Computed values

| crystal | system | functional | remark | BE(Cu 2p3/2) relative to the Fermi edge with single-line experimental calibration [eV] | Cu 2p3/2 CLS relative to the substrate component [eV] | Cu 2p3/2 initial-state shift vs. the substrate line [eV] | final-state component of the Cu 2p3/2 CLS (referenced to the substrate line) [eV] |
|---|---|---|---|---|---|---|---|
| pristine copper (111) substrate | surface Cu atom (bonded to 9 Cu, and to I of the adsorbate; level with the adsorbate-free surface's top heavy atom; one of 6 alike) beside reacted BI3 (split into BI (on Cu) and 2 × I (on Cu)), adsorbed at a surface density of 1.14 × 10¹⁴ per cm² | r2SCAN ΔSCF on r2SCAN+rVV10 geometries | its lab check passed, but had no case like this; other products may be lower | 932.68 | -0.12 | -0.23 | 0.11 |